First-principles data

At the DFT (LDA) level, rhombohedral NbW₂B₆ in R3̄m, rhombohedral (remark: doubtful: it includes the strain energy of another functional's geometry) shows an excess enthalpy over a mechanical mixture of P6/mmm NbB₂ and P6/mmm WB₂ of -18.26 meV per atom.